near-interface interstitial O atom in the HfO₂-on-GaN(0001) stack, 5.4 Å into the GaN from interface 2, the N face, (000-1), of GaN against HfO2, bonded to 4 Ga at charge +2, bonded to 2 Ga + 1 N at charge 0, Fermi level at the VBM of GaN, against O2 molecules by HSE06 (remark: one site in one model; not checked against measurements) -> formation energy (charge 0) 1.73 eV
SiC(CH₃)(NCH₃)₂* on NiSi(010) (Ni/Si termination, cell with b < a < c) by RPBE//rev-vdW-DF2 (remark: the same calculation in rev-vdW-DF2 missed its lab check; the surface itself rearranges; a pose that displaces a surface atom is lower) -> formation energy (against CH4(g), NH3(g), SiH4(g) and H2(g)) 5.23 eV
a Si vacancy near the interface of SiO2 on 4H-SiC(1-100), 3.8 Å into the 4H-SiC from interface 2, at a site bonded to 4 C, Fermi level at the VBM of 4H-SiC, against Si by HISS (remark: one site in one model; not checked against measurements) -> formation energy (charge -1) 10.07 eV, formation energy (charge -2) 12.94 eV, formation energy (charge -3) 16.22 eV, formation energy (charge -4) 20.04 eV
SiH2N(CH3)2 adsorbed on Si-terminated C54-TiSi2(111) precovered with 8.8 Si per nm², 1.36 nm² cell by RPBE//rev-vdW-DF2 (remark: the same calculation in rev-vdW-DF2 missed its lab check on clean surfaces) -> formation energy (against CH4(g), NH3(g), SiH4(g) and H2(g)) 1.81 eV, change in adsorption energy from the clean surface (positive if weaker) 0.05 eV